DFT results

1. F6Na2Sn (space group P4_2/mnm): r2SCAN meta-GGA bulk modulus 41 GPa
2. CaPt5Sb (space group R-3): r2SCAN meta-GGA ρ_calc 14.7 g/cm3